DFT results

r²SCAN gives Mg6SeO5 in P31m a density of 3.127 g/cm³, a mean distance to the nearest neighbour of 2.014 Å, a lattice constant a of 5.903 Å, a lattice constant c of 5.362 Å, a mean distance from Se to its 4 nearest neighbours of 2.525 Å and a mean distance from O to its 4 nearest neighbours of 1.999 Å. PBEsol+U gives Cl6 Mg1 Sn1 in No. 148 a hole mass (harmonic mean over directions) of 0.950 m_e. LDA predicts that As1 Bi1 P1 Sb1 Ti4 in No. 10 (+3% equibiaxial strain in (001)) has a density of states within about 0.2 eV of the Fermi level of 0.665 states/eV per atom. TPSS gives Au3 Pt1 in No. 123 a density of states within about 0.2 eV of the Fermi level of 0.411 states/eV per atom and a mean Fermi velocity of 7.745 10⁵ m/s. B1WC predicts that Cd1 Hg1 O4 Zn2 in No. 160 has a theoretical band gap of 0.26 eV. GGA-PBEsol gives Al2 Fe3 Sn1 in No. 164 a density of 7.527 g/cm³, a mean distance to the nearest neighbour of 2.470 Å, a lattice constant a of 4.128 Å, a lattice constant c of 5.086 Å and a mean distance from the Sn site to its 8 nearest neighbours of 2.540 Å. r²SCAN predicts that As1 Ga1 In1 S3 Sc1 in No. 8 has an energy of formation of -0.97 eV/atom. r²SCAN predicts that Mo4 Nb2 Ta1 Ti1 in No. 166 has an energy of formation of -0.12 eV/atom. r²SCAN predicts that Au2 Ca1 In2 Mg1 in No. 164 has a density of 8.513 g/cm³, a mean distance to the nearest neighbour of 2.894 Å, a lattice constant a of 4.721 Å, a lattice constant c of 6.952 Å and a mean distance from the Ca site to its 14 nearest neighbours of 3.373 Å. GGA-PBEsol gives Rb3AuSeS in R3c an elastic constant C33 of 32.35 GPa, an elastic constant C44 of 6.94 GPa, a Poisson's ratio (Hill average) of 0.326, a longitudinal speed of sound in a polycrystal of 2.541 km/s, a transverse speed of sound in a polycrystal of 1.291 km/s and an elastic Debye temperature of 130.0 K. SevenNet-0 (machine-learned potential) gives ScNaF4 in P4/mmm (remark: without LO-TO splitting) a top optical phonon of 432 cm-1. mBJ predicts that I4 Na2 Pb1 in No. 65 (-1.2% equibiaxial strain in (001)) has a theoretical smallest direct gap of 3.683 eV. optB88-vdW predicts that Mg1 Ru4 Zr1 in No. 216 has a volume of 16.4 Å³/atom. HSE gives Ni2InF8 in C2/m (remark: not the ground state) a theoretical band gap of 0.00 eV. LDA gives Co1 Pt1 Se4 in No. 10 (-1.5% [010] uniaxial strain) a theoretical band gap of 0.00 eV. PET-OMat-S (machine-learned potential) gives HfZr2Pd in P4/mmm (remark: without LO-TO splitting) a top optical phonon of 175 cm-1. GGA-PBEsol gives MgCd3SeS3 in R3m a volume of 25.0 Å³/atom. BLYP predicts that Pt1 Ru1 Sc1 Zr1 in No. 216 (+1% equibiaxial strain in (001)) has a density of states within about 0.2 eV of the Fermi level of 0.744 states/eV per atom, a mean Fermi velocity of 4.392 10⁵ m/s and a mean in-plane stress, positive in tension of 0.202 GPa. rVV10 predicts that As1 Ge1 V6 in No. 200 (remark: doubtful: it includes the strain energy of another functional's geometry) has an energy of formation of -0.30 eV/atom. r²SCAN gives Ge7SSe5Te in R3m (remark: doubtful: it relaxed to a cell whose proportions differ from the given one's by over 8%) a hole mass (harmonic mean over directions) of 0.444 m_e. r²SCAN gives Ga3 La1 Sc2 in No. 123 (-1.6% equibiaxial strain in (001)) a volume of 20.8 Å³/atom. r²SCAN predicts that Ag1 I2 Tl1 in No. 140 (external pressure of 4 GPa) (remark: without LO-TO splitting) has a top optical phonon of 147 cm-1. HISS predicts that Lu1 O6 Sr2 W1 in No. 12 has a theoretical band gap of 0.00 eV. r²SCAN predicts that La4SnGe3 in Cm has a density of 6.513 g/cm³, a mean distance to the nearest neighbour of 2.976 Å, a lattice constant a of 9.406 Å, a lattice constant b of 8.412 Å, a lattice constant c of 6.215 Å and a β of the conventional cell of 112.3 °. SevenNet-l3i5 (machine-learned potential) predicts that Mg4ZnTe5 in R3m has an elastic constant C44 of 10.96 GPa, a Poisson's ratio (Hill average) of 0.328, a longitudinal speed of sound in a polycrystal of 3.550 km/s, a transverse speed of sound in a polycrystal of 1.797 km/s and an elastic Debye temperature of 185.9 K. LDA predicts that Hf1 S4 Se4 Sn2 Ti1 in No. 1 (remark: doubtful: it includes the strain energy of another functional's geometry) has an energy of mixing from TiSnS2Se2 and HfSnS2Se2 in the Cm structure of 2.328 meV/atom. r²SCAN gives Cd1 In2 Mg1 Pt2 in No. 115 (+1% equibiaxial strain in (001)) (remark: without LO-TO splitting) a top optical phonon of 246 cm-1. PET-OMAD-S (machine-learned potential) predicts that Si7 Sn5 in No. 156 has a shear modulus (Hill average) of 24.46 GPa, a Young's modulus (Hill average) of 64.58 GPa, an elastic constant C11 of 96.48 GPa, an elastic constant C12 of 39.34 GPa, an elastic constant C13 of 38.80 GPa and an elastic constant C33 of 112.9 GPa. PET-OMat-S (machine-learned potential) predicts that arsenopyrite-type IrN2 (+0.75% [100] uniaxial strain) has a volume of 9.4 Å³/atom. r²SCAN gives Nb1 S8 Sn1 W1 Zr1 in No. 2 a density of 4.574 g/cm³, a mean distance to the nearest neighbour of 2.458 Å, a lattice constant a of 6.842 Å, a lattice constant b of 7.047 Å, a lattice constant c of 7.464 Å and a mean distance from the Nb site to its 6 nearest neighbours of 2.477 Å. PET-MAD-S 1.6 (machine-learned potential) predicts that Ga2 In1 N6 Sc3 in No. 47 has an energy of formation of -1.11 eV/atom. r²SCAN+D3(BJ) predicts that F4 Sn1 in No. 217 has a lowest optical phonon at the zone centre (negative if imaginary) of -62.80 cm⁻¹.